compound & space group & case & theory & remark & result \\
\hline
SiH$_{2}$F_ads on tungsten (110) & - & - & rev-vdW-DF2 & - & d$_{min}$(Si–W), adsorbate Si to surface W 2.48 Å; d$_{min}$(H–W), adsorbate H to surface W 1.83 Å; F-Si bond length of the adsorbed species 1.61 Å; longest Si-H bond length in the adsorbate 1.78 Å \\
additional Cl atom in a-Ti$_{37}$Al$_{27}$C$_{36}$ & - & in one cell, at the highest saddle of the easiest endless path, with nearby atoms Al 2.35, Al 2.44, Ti 2.46, Ti 2.47, Ti 2.86 Å away & DFT-r2SCAN & a learned potential made the glass; no mode is imaginary here, as the unstable one also moves the host & lowest of the three normal-mode frequencies of chlorine in a rigid host 198 cm^-1; rigid-host ν$_{vib}$(Cl) for the middle of the three modes 248 cm^-1; highest of the three Cl vibrational frequencies with host atoms fixed 281 cm^-1 \\
silicon (100) surface, 2×1 dimer reconstruction, with one hydrogen atom on each dimer atom & - & reaction Ru(dmbd)(CO)3 → Ru(dmbd)(CO)2* + CO (Ru(dmbd)(CO)3 = tricarbonyl(2,3-dimethylbutadiene)ruthenium), 1.18 nm² cell, gas at 10 Pa & transition-state theory on ωB97M-V//r2SCAN+rVV10 & r2SCAN+rVV10 missed its lab check on sticking probabilities; with estimated vibrations & Arrhenius E$_{a}$ of the reaction from the adsorbed state at 250 °C 1.53 eV; log10 of the forward rate constant from the adsorbed state (s⁻¹) at 250 °C -0.8; lg(k$_{rev}$/s⁻¹), T = 250 °C 2.6; log10 of the reactive sticking probability at 250 °C -13.2 \\
YAl$_{3}$N$_{4}$ & Cm & C$_{\mathrm{Al}}$, an ordered alloy, on the 2a site with 4 N neighbours at a mean 1.96 Å & DFT-r2SCAN & - & distance between C and its nearest neighbor N in the +1 charge state 1.36 Å; off-center displacement of C (charge state +1) 0.87 Å; distance between C and its nearest neighbor N in the -1 charge state 1.36 Å; off-center displacement of C (charge state -1) 1.20 Å \\
ZrO$_{2}$ (polar orthorhombic, No. 29) doped with Gd on 3.12% of cation sites and F on 1.56% of anion sites & - & stress-free, one quasi-random Zr31GdO63F cell, uniform polarization reversal with the polar and spacer layers swapping roles & HSE06 on r2SCAN+rVV10 geometries & not checked against measurements & polarization reversal barrier 45.6 meV per formula unit \\
isolated neutral Ag–Hg atom pair & - & lowest electronic state found, relative to the separate atoms & scalar-relativistic Hartree-Fock & not checked against measurements & E$_{int}$ at R = 0.9 Å 489.9 eV; E$_{int}$ at R = 1 Å 313.8 eV; E$_{int}$ at R = 1.1 Å 205.1 eV; E$_{int}$ at R = 1.2 Å 135.4 eV; E$_{int}$ at R = 1.3 Å 91.23 eV; E$_{int}$ at R = 1.4 Å 61.64 eV \\
B interstitial inside the layer of free-standing monolayer 2H-WSe$_{2}$ & - & - & r2SCAN+rVV10+SOC & the same atoms are lower as another defect; such values missed their lab check & (+1/0) CTL above the VBM 0.28 eV; donor ionization energy (+1/0) 1.13 eV; (+1/0) charge transition level relative to the vacuum level -4.81 eV; acceptor ionization energy (0/-1) 0.90 eV; (0/-1) CTL below the CBM 0.51 eV; (0/-1) charge transition level relative to the vacuum level -4.19 eV \\
an adatom of Co on free-standing monolayer phosphorene & - & - & DFT-HSE06 & the same atoms are lower as another defect; not checked against measurements & binding energy of the free neutral atom to the sheet (positive if bound) 2.01 eV \\
an O vacancy with added 2 F near the interface of amorphous SiO2 on amorphous InGaZnO4 & - & 6.4 Å into the amorphous InGaZnO4 from interface 1 & HISS & one site in one model; a nearby site is lower; a lower state of another sort isn't counted; a lower structure may be missing; not checked against measurements & passivation reaction energy referenced to F$_{2}$ molecules, with the Fermi level at mid-gap of amorphous InGaZnO$_{4}$ (negative = exothermic) -5.59 eV; energy of the passivation reaction with 2 HF that releases H$_{2}$ (negative = exothermic), E$_{F}$ at midgap of amorphous InGaZnO$_{4}$ 0.49 eV \\
gaseous SiF(OMe)2 & - & name: fluorodimethoxosilicon & ωB97M-V without VV10//ωB97X-D3(BJ) & not checked against measurements & mean static electronic polarizability volume α′ 9.21 Å³ \\
CoO⁺ + O + 2e⁻ channel in electron ionization of gaseous CoO$_{2}$ & - & - & CCSD(T)//ωB97X-D3(BJ) & not checked against measurements; a ground state's spin is unsure & thermochemical reaction threshold ΔE(0 K) 11.97 eV \\
anion dissociation (ReO$_{2}$Cl⁻ → ReO$_{2}$ + Cl⁻, gas phase) & - & - & ωB97M-V//ωB97X-D3(BJ) & not checked against measurements & ΔE of dissociation at 0 K 3.72 eV \\